Computed values

Compound, Space group, measured, Functional, Result
Heusler MnCo2Si, No. 225, "ordered moment 3.57 μB (Heusler, for Mn)", LDA, D(E) averaged from about 0.2 eV below to about 0.2 eV above E_F 0.347 states/eV per atom; average band velocity magnitude at E_F 4.602 10⁵ m/s; spin polarization ratio near the Fermi energy 63.58 %; max. atomic spin moment m_s 2.751 μ_B
Pb2CrWO6, No. 225, -, PBEsol, volume 12.1 A^3/atom